Compound & System & Functional & Remark & Log10 of the rate constant of crossing the barrier in s⁻¹ (from the adsorbed state, 25 °C) & Log10 of the rate constant of crossing the barrier in s⁻¹ (from the adsorbed state, 250 °C) & Log10 of the rate constant of crossing the barrier in s⁻¹ (from the adsorbed state, 600 °C) \\
\hline
(101) α-cristobalite SiO$_{2}$ bearing 4.9 NH$_{2}$ groups per nm² & etch step (*O)3Si(NH2) + HF(g) + HF(g) → (*O)3SiF + HF(g) + NH3(g) (HF replacing NH2, with a second HF as the proton's relay), 1.63 nm² cell & transition-state theory on HSE06-D3(BJ)//r2SCAN+rVV10 with a ωB97M-V cluster correction & r2SCAN+rVV10 missed its lab check on barriers; the products lie above the transition state; the surface is metastable, as it has a lower form & 2.0 & 6.8 & 9.5 \\